Simulation summary

formula  space group  system  method  quadrupole coupling eQVzz/h of ⁶⁹Ga [MHz]  net spin on the atom (in its Voronoi cell) [electrons]
wurtzite gallium(III) nitride  P6_3mc, #186  zinc incorporated on the gallium sublattice neighboring cadmium incorporated on the gallium sublattice (Zn_{Ga}–Cd_{Ga}), charge -1, spin 1/2, about C1 symmetry, nucleus: Ga with 4 N at 1.92 to 1.96 Å, 3.54 Å from the atom with the most spin  PBEsol on HSE06 geometries  -8.95  -0.001